First-principles data

## ZrOS (space group P213), (001) surface, 8.5 Å film
PBEsol results
electron affinity: 2.9 eV

## (001) CdCl₂ surface (space group No. 58), film 9.7 angstroms in thickness
rSCAN results
remark: doubtful: it includes the strain energy of another functional's geometry
surface energy: 0.4 J/m²

## Fe4Co6MnNi5 (space group Fmmm)
PBE results
net magnetic moment: 1.6 μB per atom

## ZnSiN₂ (space group No. 156)
r2SCAN+D3(BJ) results
remark: without LO-TO splitting
highest zone-center phonon frequency: 1034 cm⁻¹